DFT results

Within DFT-PBEsol, Rb2CsKAg4Te4 (space group C2/m, #12) is found to have a cell volume per atom of 33.6 Å³ per atom.
Within DFT-PBEsol, Cd3ZnSe3Te (space group Cm, #8) (-0.75% [100] uniaxial strain) is found to have a cell volume per atom of 28.0 Å³ per atom.